DFT results

argutite (GeO2), germanium-site iron, net spin 4 μB at charge 0 and 5 μB at charge -1, in a metastable form at charge 0 / DFT-HSE06 (remark: such values missed their lab check) / energy released on relaxing charge state 0 from the equilibrium geometry of charge state -1 to its own 0.95 eV / S (q = 0, from the q = -1 geometry) 14 / ħΩ (charge 0, 0/-1 configuration coordinate) 61 meV / energy released on relaxing charge state -1 from the equilibrium geometry of charge state 0 to its own 1.13 eV / S (q = -1, from the q = 0 geometry) 16 / ħΩ (charge -1, 0/-1 configuration coordinate) 65 meV
monoclinic HfO2 [P21/c], oxygen monovacancy complexed with oxygen-site nitrogen, on the O site with 4 Hf neighbours at a mean 2.20 Å and the O site with 4 Hf neighbours at a mean 2.20 Å, net spin 0 μB at charge -1 and 1 μB at charge -2, in a metastable form at charge -2 / DFT-r2SCAN (remark: the pair isn't bound at some charges; one charge would lose its carrier to a band; such values missed their lab check) / energy released on relaxing charge state -1 from the equilibrium geometry of charge state -2 to its own 0.69 eV / S (q = -1, from the q = -2 geometry) 18 / ħΩ (charge -1, -1/-2 configuration coordinate) 28 meV / ħΩ (charge -2, -1/-2 configuration coordinate) 25 meV
InGaZnO4 [P2/m], N on O's site next to Zn on Ga's site, with its cations ordered, on the O site with 1 Ga + 3 In neighbours at a mean 2.15 Å, net spin 1 μB at charge +3 and 2 μB at charge +2, in a metastable form at charge +2 / HISS (remark: it has rearranged away from the named sites; an unsure charge correction; such values missed their lab check) / energy released on relaxing charge state +3 from the equilibrium geometry of charge state +2 to its own 1.25 eV / S (q = +3, from the q = +2 geometry) 50 / ħΩ (charge +3, +3/+2 configuration coordinate) 21 meV / ħΩ (charge +2, +3/+2 configuration coordinate) 20 meV / emission linewidth at 0 K for hole capture by the +2 charge state 0.48 eV
hexagonal GaN, fluorine at an interstitial site complexed with nitrogen-site phosphorus, net spin 0 μB at charge +3 and 1 μB at charge +2, in a metastable form at charge +2 / HISS (remark: it has rearranged away from the named sites; one charge is never the lowest (negative U); such values missed their lab check) / energy released on relaxing charge state +3 from the equilibrium geometry of charge state +2 to its own 1.32 eV / S (q = +3, from the q = +2 geometry) 50 / ħΩ (charge +3, +3/+2 configuration coordinate) 24 meV / ħΩ (charge +2, +3/+2 configuration coordinate) 26 meV / emission linewidth at 0 K for hole capture by the +2 charge state 0.48 eV
C-type Y2O3, yttrium-site iron, on the Y site with 6 O neighbours at a mean 2.28 Å, net spin 4 μB at charge -1 and 3 μB at charge -2, in a metastable form at charge -1 / DFT-r2SCAN (remark: such values missed their lab check) / energy released on relaxing charge state -1 from the equilibrium geometry of charge state -2 to its own 1.21 eV / S (q = -1, from the q = -2 geometry) 36 / ħΩ (charge -1, -1/-2 configuration coordinate) 29 meV / ħΩ (charge -2, -1/-2 configuration coordinate) 31 meV
wurtzite AlN [P63mc], K on Al's site, net spin 0 μB at charge +2 and 1 μB at charge +1 / HISS (remark: the spin is unsure; may be a broken-symmetry spin state; such values missed their lab check) / energy released on relaxing charge state +2 from the equilibrium geometry of charge state +1 to its own 0.89 eV / S (q = +2, from the q = +1 geometry) 13 / ħΩ (charge +2, +2/+1 configuration coordinate) 60 meV / energy released on relaxing charge state +1 from the equilibrium geometry of charge state +2 to its own 0.91 eV / S (q = +1, from the q = +2 geometry) 13 / ħΩ (charge +1, +2/+1 configuration coordinate) 64 meV
diamond cubic Si [Fd-3m], interstitial Si, net spin 1 μB at charge +1 and 0 μB at charge 0, in a metastable form at charge 0 / HISS (remark: one charge is never the lowest (negative U); such values missed their lab check) / energy released on relaxing charge state +1 from the equilibrium geometry of charge state 0 to its own 0.45 eV / energy released on relaxing charge state 0 from the equilibrium geometry of charge state +1 to its own 0.23 eV
cuprite Cu2O, oxygen-site chlorine, net spin 0 μB at charge +1 and 1 μB at charge 0 / DFT-r2SCAN (remark: it has rearranged away from the named sites; one charge is never the lowest (negative U); one charge would lose its carrier to a band; from an extrapolated curve; such values missed their lab check) / energy released on relaxing charge state 0 from the equilibrium geometry of charge state +1 to its own 1.42 eV
zinc blende GaAs [F-43m], gallium-on-arsenic antisite defect, net spin 1 μB at charge -1 and 0 μB at charge -2 / DFT-HSE06 (remark: such values missed their lab check) / energy released on relaxing charge state -1 from the equilibrium geometry of charge state -2 to its own 0.20 eV / S (q = -1, from the q = -2 geometry) 12 / ħΩ (charge -1, -1/-2 configuration coordinate) 16 meV / energy released on relaxing charge state -2 from the equilibrium geometry of charge state -1 to its own 0.25 eV / S (q = -2, from the q = -1 geometry) 13 / ħΩ (charge -2, -1/-2 configuration coordinate) 19 meV
monoclinic ZrO2 [P21/c], Sb on Zr's site, net spin 1 μB at charge 0 and 0 μB at charge -1 / DD-r2SCAN (remark: one charge is never the lowest (negative U); such values missed their lab check) / energy released on relaxing charge state 0 from the equilibrium geometry of charge state -1 to its own 1.18 eV / S (q = 0, from the q = -1 geometry) 26 / ħΩ (charge 0, 0/-1 configuration coordinate) 40 meV / energy released on relaxing charge state -1 from the equilibrium geometry of charge state 0 to its own 1.25 eV / S (q = -1, from the q = 0 geometry) 30 / ħΩ (charge -1, 0/-1 configuration coordinate) 37 meV
4H-SiC [P63mc], silicon-site titanium complexed with silicon-site magnesium, on the quasi-cubic site of Si and the quasi-cubic site of Si, net spin 1 μB at charge -1 and 0 μB at charge -2 / DFT-HSE06 (remark: such values missed their lab check) / energy released on relaxing charge state -1 from the equilibrium geometry of charge state -2 to its own 0.33 eV / S (q = -1, from the q = -2 geometry) 4.8 / ħΩ (charge -1, -1/-2 configuration coordinate) 61 meV / energy released on relaxing charge state -2 from the equilibrium geometry of charge state -1 to its own 0.40 eV / S (q = -2, from the q = -1 geometry) 5.4 / ħΩ (charge -2, -1/-2 configuration coordinate) 68 meV
zinc blende Si0.5Ge0.5, silicon monovacancy complexed with germanium-site phosphorus, an ordered alloy, net spin 1 μB at charge 0 and 2 μB at charge -1 / HISS (remark: the spin is unsure; such values missed their lab check) / energy released on relaxing charge state 0 from the equilibrium geometry of charge state -1 to its own 0.14 eV / S (q = 0, from the q = -1 geometry) 14 / ħΩ (charge 0, 0/-1 configuration coordinate) 10 meV / energy released on relaxing charge state -1 from the equilibrium geometry of charge state 0 to its own 0.19 eV / S (q = -1, from the q = 0 geometry) 19 / ħΩ (charge -1, 0/-1 configuration coordinate) 10 meV
quartz (SiO2) [P3221], oxygen monovacancy complexed with silicon-site germanium, net spin 1 μB at charge +1 and 0 μB at charge 0, in a metastable form at charge 0 / DD-r2SCAN (remark: one charge is never the lowest (negative U); such values missed their lab check) / energy released on relaxing charge state +1 from the equilibrium geometry of charge state 0 to its own 1.53 eV / S (q = +1, from the q = 0 geometry) 44 / ħΩ (charge +1, +1/0 configuration coordinate) 29 meV / energy released on relaxing charge state 0 from the equilibrium geometry of charge state +1 to its own 1.64 eV / S (q = 0, from the q = +1 geometry) 44 / ħΩ (charge 0, +1/0 configuration coordinate) 32 meV
ordered Ga0.875Al0.125As [F-43m], gallium-site ruthenium, an ordered alloy, on the 4a site with 4 As neighbours at a mean 2.46 Å / DFT-HSE06 (remark: unreliable, as a larger cell changes the relaxation energy greatly) / reorganization energy for electron capture by the q = +1 defect 0.16 eV / mean phonon energy of the q → q − 1 electron-capture transition with q = +1 23 meV
anatase TiO2 [I41/amd], titanium-site yttrium, net spin 2 μB at charge +1 and 1 μB at charge 0 / DD-r2SCAN (remark: the same atoms are lower as another defect; from an extrapolated curve; such values missed their lab check) / energy released on relaxing charge state +1 from the equilibrium geometry of charge state 0 to its own 1.36 eV / S (q = +1, from the q = 0 geometry) 34
hexagonal La2O3 [P-3m1], lanthanum-site tin, net spin 0 μB at charge +1 and 1 μB at charge 0, in a metastable form at charge +1 / HISS (remark: one charge is never the lowest (negative U); such values missed their lab check) / energy released on relaxing charge state +1 from the equilibrium geometry of charge state 0 to its own 1.44 eV / S (q = +1, from the q = 0 geometry) 49 / ħΩ (charge +1, +1/0 configuration coordinate) 26 meV / energy released on relaxing charge state 0 from the equilibrium geometry of charge state +1 to its own 1.60 eV / S (q = 0, from the q = +1 geometry) 50 / ħΩ (charge 0, +1/0 configuration coordinate) 29 meV
zinc blende ZnTe, tellurium-site chlorine, net spin 1 μB at charge 0 and 0 μB at charge -1 / DFT-HSE06 (remark: one charge is never the lowest (negative U); such values missed their lab check) / energy released on relaxing charge state 0 from the equilibrium geometry of charge state -1 to its own 0.59 eV
ZrSiO4 [I41/amd], vacancy of O, net spin 0 μB at charge +2 and 1 μB at charge +1 / DD-r2SCAN (remark: one charge is never the lowest (negative U); such values missed their lab check) / energy released on relaxing charge state +2 from the equilibrium geometry of charge state +1 to its own 2.75 eV / energy released on relaxing charge state +1 from the equilibrium geometry of charge state +2 to its own 1.76 eV
zinc blende ZnS [F-43m], zinc-site nickel, net spin 2 μB at charge 0 and 1 μB at charge -1 / DD-r2SCAN (remark: such values missed their lab check) / energy released on relaxing charge state 0 from the equilibrium geometry of charge state -1 to its own 0.26 eV / S (q = 0, from the q = -1 geometry) 11 / ħΩ (charge 0, 0/-1 configuration coordinate) 20 meV / energy released on relaxing charge state -1 from the equilibrium geometry of charge state 0 to its own 0.26 eV / S (q = -1, from the q = 0 geometry) 10 / ħΩ (charge -1, 0/-1 configuration coordinate) 20 meV
cubic diamond (C), boron at an interstitial site, net spin 1 μB at charge 0 and 0 μB at charge -1 / DD-r2SCAN (remark: the same atoms are lower as another defect; may be a broken-symmetry spin state; it has rearranged away from the named sites; such values missed their lab check) / energy released on relaxing charge state 0 from the equilibrium geometry of charge state -1 to its own 0.37 eV / S (q = 0, from the q = -1 geometry) 7.2 / ħΩ (charge 0, 0/-1 configuration coordinate) 52 meV / energy released on relaxing charge state -1 from the equilibrium geometry of charge state 0 to its own 0.47 eV / S (q = -1, from the q = 0 geometry) 7.0 / ħΩ (charge -1, 0/-1 configuration coordinate) 68 meV
ordered Hf0.5Zr0.5O2 [Pc], hafnium-site strontium, net spin 0 μB at charge 0 and 1 μB at charge -1 / HISS (remark: a lower electronic state was found; one charge is never the lowest (negative U); such values missed their lab check) / energy released on relaxing charge state 0 from the equilibrium geometry of charge state -1 to its own 2.98 eV / S (q = 0, from the q = -1 geometry) 78 / ħΩ (charge 0, 0/-1 configuration coordinate) 36 meV / ħΩ (charge -1, 0/-1 configuration coordinate) 24 meV
α-Al2O3, aluminum-site silicon, net spin 0 μB at charge +1 and 1 μB at charge 0 / DFT-r2SCAN (remark: one charge is never the lowest (negative U); such values missed their lab check) / energy released on relaxing charge state +1 from the equilibrium geometry of charge state 0 to its own 2.81 eV / S (q = +1, from the q = 0 geometry) 43 / ħΩ (charge +1, +1/0 configuration coordinate) 62 meV / ħΩ (charge 0, +1/0 configuration coordinate) 45 meV / emission linewidth at 0 K for hole capture by the 0 charge state 0.83 eV
rock salt MgO, magnesium-site rhenium, net spin 3 μB at charge +2 and 2 μB at charge +1 / DD-r2SCAN (remark: such values missed their lab check) / energy released on relaxing charge state +2 from the equilibrium geometry of charge state +1 to its own 1.29 eV / S (q = +2, from the q = +1 geometry) 16 / ħΩ (charge +2, +2/+1 configuration coordinate) 80 meV / energy released on relaxing charge state +1 from the equilibrium geometry of charge state +2 to its own 1.29 eV / S (q = +1, from the q = +2 geometry) 16 / ħΩ (charge +1, +2/+1 configuration coordinate) 78 meV
zinc-blende AlAs [F-43m], vacancy of As, net spin 0 μB at charge +3 and 1 μB at charge +2 / HISS (remark: one charge is never the lowest (negative U); such values missed their lab check) / energy released on relaxing charge state +3 from the equilibrium geometry of charge state +2 to its own 0.61 eV / S (q = +3, from the q = +2 geometry) 29 / ħΩ (charge +3, +3/+2 configuration coordinate) 20 meV / energy released on relaxing charge state +2 from the equilibrium geometry of charge state +3 to its own 0.44 eV / S (q = +2, from the q = +3 geometry) 22 / ħΩ (charge +2, +3/+2 configuration coordinate) 20 meV